* Ga6PN5 (P31m), +1% biaxial strain in the (0001) plane: PBEsol lattice constant a 5.758 Å, lattice constant c 5.339 Å, density 5.626 g/cm³, mean distance to the nearest neighbour 1.991 Å, shortest distance from P to its first shell of neighbours 2.282 Å, longest distance from P to its first shell of neighbours 2.300 Å
* AgIn$_2$ (I4/mmm), input structure in space group I4/mmm: PBEsol density of states within about 0.2 eV of the Fermi level 0.435 states/eV per atom, mean Fermi velocity 11.49 10⁵ m/s